First-principles data

The (100) surface of Ba2Mg6In (C2/m) (15.9 Å film) was studied in hybrid DFT (HSE06), where its vacuum work function equals 2.6 eV.